Computed values

Q: What does RPBE give for MoAs2(100) surface in I4/mmm, #139 (8.4 Å thin film) (remark: doubtful: it includes the strain energy of another functional's geometry)?
A: The surface energy is 0.68 J m⁻².